| Formula | Space group | System | Functional | Remark | Result |
|---|---|---|---|---|---|
| LaRhAsF (101) | P4/nmm, #129 | t<sub>film</sub> = 10.9 Å | PBEsol | - | density of states within about 0.2 eV of the Fermi level 0.357 states/eV per atom |
| Au<sub>3</sub>Ag<sub>4</sub>Sn<sub>2</sub> (001) | C2/m, #12 | t<sub>film</sub> = 16.7 Å | r2SCAN | doubtful | density of states within about 0.2 eV of the Fermi level 0.297 states/eV per atom |
| Zr<sub>2</sub>PtGe (010) | P2<sub>1</sub>/m, #11 | t<sub>film</sub> = 7.8 Å | r²SCAN+SOC | - | density of states within about 0.2 eV of the Fermi level 0.673 states/eV per atom |
| TaPd<sub>2</sub> | Immm, #71 | - | rev-vdW-DF2 | - | density of states within about 0.2 eV of the Fermi level 0.589 states/eV per atom; mean Fermi velocity 5.126 10⁵ m/s |
| InAu<sub>3</sub>Sn (100) | Pmmn, #59 | t<sub>film</sub> = 7.4 Å | MS1 | - | density of states within about 0.2 eV of the Fermi level 0.380 states/eV per atom |
| SrAgZn<sub>2</sub>In (100) | Imm2, #44 | t<sub>film</sub> = 8.7 Å | PBEsol | - | density of states within about 0.2 eV of the Fermi level 0.603 states/eV per atom |
| CaAlSi | I41md | - | HSE06 | - | density of states within about 0.2 eV of the Fermi level 0.263 states/eV per atom |
| Sc<sub>2</sub>Ni<sub>2</sub>Zn (010) | Immm, #71 | t<sub>film</sub> = 5.1 Å | HSE06 | - | density of states within about 0.2 eV of the Fermi level 0.630 states/eV per atom |
| WPt2Ni2 | C2/m | (001) surface, 8.6 Å film | r²SCAN+rVV10 | - | density of states within about 0.2 eV of the Fermi level 1.082 states/eV per atom |
| Rh<sub>4</sub>Ni | R-3m, #166 | - | r2SCAN | - | density of states within about 0.2 eV of the Fermi level 1.266 states/eV per atom; spin polarisation near the Fermi level -12.60 %; shear modulus (Hill average) 146.9 GPa; Young's modulus (Hill average) 371.4 GPa; elastic constant C11 488.4 GPa; elastic constant C12 166.7 GPa |
| TiNb<sub>4</sub>C<sub>4</sub> (001) | I4/m, #87 | t<sub>film</sub> = 6.7 Å | r2SCAN | doubtful | density of states within about 0.2 eV of the Fermi level 0.350 states/eV per atom |
| Au<sub>7</sub>Ag<sub>2</sub>In<sub>2</sub> (110) | C2/m, #12 | t<sub>film</sub> = 12.4 Å | HISS | doubtful: the cells may differ in a second way, such as a distortion that only some of them made, so their differences needn't come from the stated change | density of states within about 0.2 eV of the Fermi level 0.320 states/eV per atom |
| La<sub>3</sub>Zn<sub>2</sub>Ga | Cmmm, #65 | - | PBEsol | - | density of states within about 0.2 eV of the Fermi level 1.075 states/eV per atom; shear modulus (Hill average) 24.53 GPa; Young's modulus (Hill average) 63.84 GPa; Poisson's ratio (Hill average) 0.301; longitudinal speed of sound in a polycrystal 3.570 km/s; transverse speed of sound in a polycrystal 1.905 km/s |
| ZrMoSi (010) | Pnma, #62 | t<sub>film</sub> = 3.5 Å | HSE06 | - | density of states within about 0.2 eV of the Fermi level 0.456 states/eV per atom |
| Mg<sub>5</sub>Cu<sub>4</sub>Zn (101) | P4/mmm, #123 | t<sub>film</sub> = 9.2 Å | optPBE-vdW | - | density of states within about 0.2 eV of the Fermi level 0.362 states/eV per atom |
| Cu<sub>2</sub>InSn (001) | Pmmn, #59 | t<sub>film</sub> = 14.2 Å | SOGGA | - | density of states within about 0.2 eV of the Fermi level 0.381 states/eV per atom |